compound & space group & system & method & remark & result \\
\hline
the gas-phase dissociation Te(NH2)(NEtMe) → Te(NEtMe) + NH2 & - & - & r2SCAN-D4//ωB97X-D3(BJ) & not checked against measurements & bond dissociation energy at 0 K 1.99 eV \\
gaseous NbO(OH)3⁻ & - & doublet, anion of: trihydroxooxoniobium & ωB97X-D3(BJ) & - & zero-point energy 1.143 eV; lowest harmonic wavenumber 112 cm-1; highest harmonic wavenumber 3925 cm-1 \\
substitutional Ga on the Te site in freestanding 2H-MoTe2 monolayer & - & - & HSE06 & such values missed their lab check & transition level above valence band (+1/0) -0.05 eV; transition level below conduction band (+1/0) 1.62 eV; transition level relative to the vacuum level (+1/0) -5.26 eV; transition level above valence band (0/-1) 0.71 eV; transition level below conduction band (0/-1) 0.86 eV; transition level relative to the vacuum level (0/-1) -4.51 eV \\
AuAl2 & Fm-3m & off-center O on Al's site & LAK + defect scattering theory & not checked against measurements; a host atom left its site as it relaxed; spin-orbit coupling would change it & residual resistivity in the dilute limit 18.1 μΩ cm per at.% \\
the gas-phase ligand exchange Al(CH3)2Cl + Zn(C2H5)2 → Al(C2H5)(CH3)2 + Zn(C2H5)Cl & - & - & ωB97M-V//ωB97X-D3(BJ) & not checked against measurements & reaction enthalpy at 298 K 11.2 kJ/mol; Gibbs energy of reaction at 100 °C and 1 bar 11.3 kJ/mol; Gibbs energy of reaction at 200 °C and 1 bar 11.3 kJ/mol; Gibbs energy of reaction at 300 °C and 1 bar 11.3 kJ/mol; Gibbs energy of reaction at 400 °C and 1 bar 11.4 kJ/mol \\
pair of neutral Zn and In atoms in vacuum & - & zero of energy at infinitely separated atoms, lowest electronic state obtained & scalar-relativistic LDA & not checked against measurements & interaction energy (2.2 Å apart) 0.032 eV; interaction energy (2.4 Å apart) -0.494 eV; interaction energy (2.6 Å apart) -0.654 eV \\
saddle point for the gas-phase NiCl2 + H → NiCl + HCl abstraction reaction & - & reaction path with spin multiplicity 2 & ωB97X-D3(BJ) & - & magnitude of the imaginary frequency 441 cm-1; Ni-H distance (additional bond between the two reactants) 1.43 Å; Ni-H Mayer bond order (additional bond between the two reactants) 0.72; total Hirshfeld charge on the first reactant's atoms -0.08 e; net spin population on the first reactant's atoms 1.07 \\
V_O in an Mo(110)/a-Al2O3/Mo(110) stack with 6.2 extra O atoms per nm² & - & 6.0 angstrom from the electrode's outer atomic plane at interface no. 1, inside non-crystalline Al2O3, bonding partners 3 Al, 8.9×10¹³ per square centimetre & r2SCAN & one site in one model; unstable Bader basins & number of Bader electrons that the electrode gains from the defect 0.97 \\